| Formula | Space group | System | experimental value | Method | Remark | Result |
|---|---|---|---|---|---|---|
| hexagonal CrSiTa | P6̄2m | (112̄1) slab, CrSi termination above Ta | - | DFT (r2SCAN) | - | E_vac − EF 4.5 eV |
| monoclinic C₄O₃Ti₈ | C2/m | (001) slab, Ti₄C₃O termination above Ti₄CO₂ and, on the other side, Ti₄CO₂ termination above Ti₄C₃O | - | DFT (r2SCAN) | - | mean surface energy γ 1.75 J/m²; half the trace of the mean surface stress tensor (tensile positive) 3.6 N/m |
| rock salt MnO | Fm3̄m | V_{Mn}⁰ center, manganese chemical potential at its upper limit | - | r2SCAN+U | - | defect formation enthalpy ΔHf 2.7 eV |
| LuCl3 | R-3 | - | LuCl3 (C2/m): formation enthalpy -227.8 kcal/mol (298 K, solution calorimetry) | r2SCAN+rVV10 | - | E_f -2.6 eV atom⁻¹ |
| ZnSi₀.₂₅Ge₀.₇₅N₂ | Pna2₁ | random alloy | - | hybrid DFT (HSE06) | - | calculated electronic band gap Eg with SOC included 3.68 eV; calculated bowing constant of the band gap 0.30 eV |
| Hf3Cu4Si2 | P-62m | dilute As solute | - | DFT (r2SCAN) | it replaces Si; with a chemical potential of -1.57 eV for the replaced atom | solution energy relative to the elemental solute -1.71 eV |
| α-BLi₃O₃ | - | Co_{Li} center, reduced coordinates (0.01, 0.23, 0.48), position 4e | - | DD-RSH-CAM | - | (1+/2+) thermodynamic transition level above the valence band edge 0.81 eV; (1+/2+) thermodynamic transition level below the conduction band edge 9.20 eV; (0/1+) thermodynamic transition level above the valence band edge 7.24 eV; (0/1+) thermodynamic transition level below the conduction band edge 2.77 eV; (1-/0) thermodynamic transition level above the valence band edge 8.67 eV; (1-/0) thermodynamic transition level below the conduction band edge 1.34 eV |
| rhombohedral O₆PtSr₃Zn | R3̄c | (112̄0) slab, 2 Sr termination above 2 O, from the bulk band edges | - | DFT (r2SCAN) | - | CBM depth below vacuum 0.0 eV |
| rhombohedral F₆LiRu | R3̄ | (011̄2) slab, F termination above 2 F | - | DFT (r2SCAN) | - | specific surface energy 0.1 J/m² |
| monoclinic AlMoO₃ | P2₁/m | Al and Mo on each other's sites, charge: 0 | - | r2SCAN+U | - | total energy change on exchanging the positions of two nearby atoms 2.05 eV |
| scheelite-type O₄SiZr | - | Siᵢ center, at the chemical potential limit most favorable to the defect | - | r2SCAN with HSE06 band edges | further charges may be stable | formation energy at the VBM for charge state +4 -9.68 eV; formation energy at the VBM for charge state +3 -5.30 eV; formation energy at the VBM for charge state +2 -1.34 eV; formation energy at the VBM for charge state +1 3.55 eV; formation energy at the VBM for charge state 0 8.14 eV |
| monoclinic CaGa₂O₄ | - | (100) slab, a half layer of Ca termination above O, from the bulk band edges | - | DFT (r2SCAN) | - | CBM depth below vacuum 2.5 eV |
| orthorhombic AlF₃ | Cmcm | Be_{Al} center, Wyckoff position 4a (0, 0, 0) | - | r2SCAN with HSE06 band edges | further charges may be stable | unpaired electron count at charge 0 1; unpaired electron count at charge -1 0.00 |
| AgZn2InS4 | I-42m | Zn vacancy, in the growth that favours it most | - | r2SCAN with HSE06 band edges | further charges may be stable | formation energy ΔEf with the Fermi level at the center of the bandgap 1.48 eV |
| baddeleyite (O₂Zr) | - | Ba_{Zr} center | - | PBE0 | the host may rearrange around Ba_Zr(0) | (2-/0) thermodynamic transition level above the valence band edge 1.97 eV |
| orthorhombic Al₂Mo₃O₁₂ | Pbcn | Hᵢ center | - | r2SCAN with HSE06 band edges | - | unpaired electron count at charge +1 0.00; unpaired electron count at charge 0 1; unpaired electron count at charge -1 0.00 |
| monoclinic Ba₂Cd₂Cu₂S₅ | C2/m | N_{S} center, 4i site at (0.13, 0, 0.44) | - | r2SCAN with HSE06 band edges | - | unpaired electron count at charge +1 0.00; unpaired electron count at charge 0 1; unpaired electron count at charge -1 0.00 |
| cubic NbO₈Sr₆ | Fm3̄m | (111) slab, a half layer of Sr termination above O | - | DFT (r2SCAN) | - | mean surface energy γ 0.60 J/m²; half the trace of the mean surface stress tensor (tensile positive) 0.1 N/m |
| tetragonal As₂LaO₂YZn₂ | P4mm | Li_{Zn} center | - | hybrid DFT (HSE06) | - | (1-/0) thermodynamic transition level above the valence band edge 0.01 eV; (1-/0) thermodynamic transition level below the conduction band edge 1.56 eV |
| dolomite-type B₂BaO₆Ti | - | Hᵢ center | - | r2SCAN with HSE06 band edges | The perfect crystal gains by a distortion that a defect or a carrier set off in another calculation, so it is probably unstable at 0 K, and these numbers are for the undistorted form | 0–0 transition energy for hole capture starting from charge state 0 3.24 eV; reorganization energy for hole capture by the q = 0 defect 1.02 eV; mean phonon energy of the q → q + 1 hole-capture transition with q = 0 100 meV; classical energy barrier for hole capture by multiphonon emission at charge 0 1.21 eV; luminescence band maximum for radiative capture of a hole by the defect with charge 0 2.22 eV; FWHM at 300 K of the luminescence from hole capture by a centre of charge 0 0.77 eV |
| tetragonal O₈TiZr₃ | I4̄2m | Hᵢ center | - | r2SCAN with HSE06 band edges | - | (1-/1+) thermodynamic transition level above the valence band edge 4.00 eV; (1-/1+) thermodynamic transition level below the conduction band edge 1.13 eV |
| Ag2SnSe2S | Cmc21 | (100) surface, ending in Se over Ag, from the bulk band edges | - | r2SCAN+rVV10 | - | CBM depth below vacuum 5.3 eV |
| cubic Al₃As₄Ga | P4̄3m | Eu_{Ga} center, at the chemical potential limit most favorable to the defect | - | r2SCAN with HSE06 band edges | - | formation energy at the VBM for charge state +2 2.97 eV; formation energy at the VBM for charge state 0 2.41 eV; formation energy at the VBM for charge state -1 3.30 eV |
| monoclinic H₄O₄P₂Sr | C2/c | (100) slab, 2 H termination above P | - | r2SCAN+rVV10 | - | specific surface energy 0.1 J/m² |